{"compound": "La₄Mg₃In", "space_group": "R-3m", "method": "r2SCAN", "absorption of a small sphere in water (400 to 700 nm) [μm²/μm³]": 18, "absorption of a small sphere in water (700 to 1350 nm) [μm²/μm³]": 4.6}